* a-InGaZnO4, Ga atom (bonded to 4 O; 3.49 Å from the defect) at an O vacancy holding one H (charge +1; as H on metal; the missing O was bonded to 1 In, 1 Ga and 1 Zn; nearest metals Ga at 1.8 Å, Zn at 2.1 Å, In at 2.4 Å, Zn at 3.0 Å and Ga at 3.5 Å): r²SCAN (remark: not checked against measurements; a learned potential made the glass; includes a lasting rearrangement of the glass; without the cell's charged background, about 0.2 eV higher per unit of positive charge; with the core hole its sign may differ) initial-state Ga 1s core-level binding energy shift relative to the Ga average in the defect-free film -0.37 eV, initial-state gallium 1s core-electron binding energy minus that of the same atom without the defect 0.10 eV